{"compound": "Ba2Se3", "space_group": "I4_1md", "system": "Se-site Cl (Cl_{Se}) (5-fold site), sublattice concentration 1/18", "method": "DFT-HSE06", "calculated max. energy gap near E_F [eV]": 1.655, "calculated energy gap between occupied and unoccupied states [eV]": 0.000}
{"compound": "Mg2CdO3", "space_group": "C2/c", "method": "DFT-PBEsol", "Hill-averaged shear modulus G_H [GPa]": 84.09, "isotropic Young's modulus in the Voigt–Reuss–Hill (VRH) scheme [GPa]": 212.9, "Poisson's ratio (Voigt–Reuss–Hill average)": 0.266, "longitudinal sound speed in the polycrystalline material [km/s]": 6.984, "aggregate shear-wave velocity V_S [km/s]": 3.945, "elastic-constant Debye temperature T_D [K]": 592.7}
{"compound": "LiP", "space_group": "P2_1/c", "method": "DFT-HSE06", "calculated max. energy gap near E_F [eV]": 1.472, "calculated energy gap between occupied and unoccupied states [eV]": 1.472}
{"compound": "YRh3P", "space_group": "I4mm", "system": "(100)-oriented surface, 5.9 Å thick layer", "method": "DFT-r2SCAN", "density of states N(E) averaged over approximately E_F ± 0.2 eV [states/eV per atom]": 0.567}
{"compound": "WTiMo2Se8", "space_group": "Imm2", "system": "neutral antisite Mo on the Se sublattice (Mo_{Se}) (site 1 of 4), supercell size: 24 atoms", "method": "r²SCAN+rVV10", "remark": "doubtful: the cells may differ in a second way, such as a distortion that only some of them made, so their differences needn't come from the stated change", "density of states N(E) averaged over approximately E_F ± 0.4 eV [states/eV per atom]": 0.254}
{"compound": "La2Ir4InGa3", "space_group": "P-4m2", "method": "DFT-r2SCAN", "a [Å]": 4.329, "lattice parameter c [Å]": 10.48}
{"compound": "ScFeCo2C", "space_group": "P4/mmm", "system": "neutral C vacancy, 30-atom cell", "method": "DFT-r2SCAN", "remark": "doubtful", "average outward breathing displacement of the defect's nearest neighbours [Å]": -0.125, "largest displacement of a host atom [Å]": 0.378}
{"compound": "Ca2IrRhZn4", "space_group": "Amm2", "method": "r²SCAN+SOC", "density of states N(E) averaged over approximately E_F ± 0.4 eV [states/eV per atom]": 0.428}
{"compound": "CdZnSeTe", "space_group": "I2_12_12_1", "method": "DFT-HSE06", "a [Å]": 6.109, "b lattice parameter [Å]": 6.111, "lattice parameter c [Å]": 24.75}
{"compound": "BaGaP2O8", "space_group": "C2/m", "system": "P-site C (C_{P}), sublattice concentration 1/8", "method": "DFT-HSE06", "remark": "doubtful: the average over energy may be far from the value at the Fermi level itself, and can even change the other way", "density of states N(E) averaged over approximately E_F ± 0.4 eV [states/eV per atom]": 0.411}
{"compound": "InGaS3", "space_group": "Cmc2_1", "system": "2D sheet, 1 monolayer", "method": "rev-vdW-DF2", "conduction-band effective mass [mₑ]": 0.31}
{"compound": "GeTe2", "space_group": "I-42d", "method": "PET-OMAD-S+D3(BJ) (machine-learned potential)", "cell volume per atom [Å3/atom]": 27.6}
{"compound": "CsBeCl3", "space_group": "C2/m", "system": "(110)-oriented surface, 20.9 Å thick layer", "method": "HSE12", "EA [eV]": 0.77}
{"compound": "Sc5ZrAu4", "space_group": "P4/mmm", "system": "(110) surface, 9.3 Å film", "method": "r²SCAN+D3(BJ)", "density of states N(E) averaged over approximately E_F ± 0.2 eV [states/eV per atom]": 0.898}
{"compound": "Sr2AuZn4Al3", "space_group": "P-4m2", "system": "neutral Sr vacancy, 40-atom cell, from the pure elements", "method": "DFT-r2SCAN", "defect formation enthalpy ΔH_f [eV]": 3.00}
{"compound": "Ti2W3C2N3", "space_group": "P3m1", "system": "C-site S (S_{C}) (next to 6 W), sublattice concentration 1/8", "method": "r²SCAN+rVV10", "remark": "doubtful: it includes the strain energy of another functional's geometry", "substitutional energy [eV]": 2.64}
{"compound": "CuGaSeTe", "space_group": "I2_12_12_1", "method": "DFT-PBEsol", "Hill-averaged shear modulus G_H [GPa]": 27.61, "isotropic Young's modulus in the Voigt–Reuss–Hill (VRH) scheme [GPa]": 72.30, "Poisson's ratio (Voigt–Reuss–Hill average)": 0.309, "longitudinal sound speed in the polycrystalline material [km/s]": 4.142, "aggregate shear-wave velocity V_S [km/s]": 2.176, "elastic-constant Debye temperature T_D [K]": 250.5}
{"compound": "La2Pd3RuGe4", "space_group": "P-4m2", "system": "neutral antisite Ru on the Pd sublattice (Ru_{Pd}) (5-fold site), supercell size: 30 atoms", "method": "DFT-HSE06", "density of states N(E) averaged over approximately E_F ± 0.4 eV [states/eV per atom]": 0.381}
{"compound": "rutile RuO2", "system": "(100)-oriented surface, 6.7 Å thick layer", "experimental value": "RuO2 (P42/mnm): work function = 5.1 eV", "method": "DFT-r2SCAN", "work function [eV]": 5.78}
{"compound": "Ba3Al2Sn3", "space_group": "P2_1/m", "system": "neutral Sn-site vacancy (V_{Sn}) (3-fold site), 32-atom supercell, referenced to the pure elements", "method": "r²SCAN+D3(BJ)", "remark": "doubtful: it includes the strain energy of another functional's geometry", "defect formation enthalpy ΔH_f [eV]": 1.83}
{"compound": "MnAl12", "space_group": "Im-3", "system": "Mn-site Li (Li_{Mn}), sublattice concentration 1/4", "method": "DFT-HSE06", "remark": "doubtful: it includes the strain energy of another functional's geometry", "substitutional energy [eV]": 0.30}
{"compound": "La3B2N4", "system": "(100) thin film, ~7 Å thick", "method": "DFT-r2SCAN", "density of states N(E) averaged over approximately E_F ± 0.2 eV [states/eV per atom]": 0.333}
{"compound": "Rh2Cu", "space_group": "P-3m1", "system": "neutral Rh-site vacancy (V_{Rh}), supercell size: 27 atoms", "method": "DFT-PBEsol", "density of states N(E) averaged over approximately E_F ± 0.4 eV [states/eV per atom]": 1.216}
{"compound": "HfZrNb2N4", "space_group": "C2/m", "method": "PET-OMat-S (machine-learned potential)", "E_form [eV/atom]": -1.41}